Simulation summary

monoclinic Mg4STe3 (space group Cm)
functional: r2SCAN
unit-cell parameter a: 14.68 Å
unit-cell parameter b: 4.426 Å
length of lattice vector c: 7.667 Å
ρ_calc: 3.469 g/cc
average nearest-neighbor distance: 2.628 Å
angle β between the conventional lattice vectors a and c: 100.3 deg

rhombohedral ZrTiBSe (space group R3m)
functional: LDA
formation enthalpy: -1.05 eV per atom

tetragonal Cd2AsI (space group I-42d), at the lattice parameters of Cd2AsBr
functional: r2SCAN
remark: without LO-TO splitting
highest-frequency Γ mode without LO–TO splitting: 268 cm-1

MnFePt (space group Imm2)
functional: PBEsol+DMFT
remark: not the ground state
highest long-lived on-site d-electron moment in the paramagnetic (PM) phase: 3.370 μB
max. instantaneous d moment: 3.580 μB

HfPdAgAl (space group F-43m)
functional: PET-OMat-S (machine-learned potential)
formation enthalpy: -0.48 eV per atom

monoclinic InAsS (space group P2_1/m)
functional: PBEsol
polycrystalline shear modulus in the Voigt-Reuss-Hill approximation: 24.73 GPa
VRH Young's modulus: 65.50 GPa
VRH Poisson's ratio: 0.324
longitudinal wave velocity of the polycrystalline aggregate: 4.064 km/s
transverse elastic wave velocity in the polycrystal: 2.072 km/s
Debye characteristic temperature from elastic data: 249.3 K

NiCu4 (space group I4/m), -2.4% biaxial strain in the (001) plane
functional: EAM (force field)
mean atomic volume: 11.6 A^3/atom

rhombohedral BaAg2Ga (space group R-3m)
functional: MS-B86bl
average DOS within approximately ±0.2 eV of the Fermi level: 0.523 states/eV per atom
⟨vF⟩: 5.964 10⁵ m/s